Calculated properties

r2SCAN+D3(BJ) predicts that V2S (space group P4/nmm) has an electronic density of states near the Fermi level (within about 0.4 eV) of 0.664 states/eV per atom. PBEsol+D3(BJ) predicts that CdMg3Se4 (space group Pmm2) (remark: without LO-TO splitting) has a highest optical phonon frequency at Γ of 316 1/cm. r2SCAN meta-GGA predicts that PbSn3Se2S2 (space group Cmmm) has a calculated Eg of 0.0 eV. DFT (PBEsol) gives WMoRu5Cu (space group Amm2) a bulk modulus of 314 GPa. PET-OMAD-S+D3(BJ) (machine-learned potential) predicts that Zn3InAlS6 (space group R3m) (remark: without LO-TO splitting) has a highest optical phonon frequency at Γ of 432 1/cm. DFT (PBEsol) predicts that Ba2InRh3O8 (space group R3m) (remark: doubtful) has a static k value of 14. r2SCAN+D3(BJ) gives Hf3Te2SeH3I3 (space group Cm) (remark: doubtful) an electron effective mass m* of 0.95 m_e. HSE06 hybrid DFT gives Nb (space group Fddd) an electronic density of states near the Fermi level (within about 0.2 eV) of 0.899 states/eV per atom and an average vF of 6.393 10⁵ m/s. HSE06 hybrid DFT gives TaHfVN3 (space group P-6) a calculated Eg of 0.0 eV. DFT-LDA gives Mg2Cu6B (space group Fm-3m) a V/N of 12 Å³ per atom. r2SCAN meta-GGA predicts that chalcopyrite MgSiP2 has a direction-averaged lattice contribution to the thermal conductivity at room temperature of 26.93 W m-1 K-1, a κL (⊥ c, 300 K) of 26.94 W m-1 K-1, a κph ∥ c at room temperature of 26.91 W m-1 K-1 and a Tr(κL)/3 at room temperature with zero isotopic mass variance of 27.59 W m-1 K-1. HSE06 hybrid DFT gives BaPbLu4O8 (space group Amm2) a mean bond length at the Pb site for 6-fold coordination of 2.659 angstrom.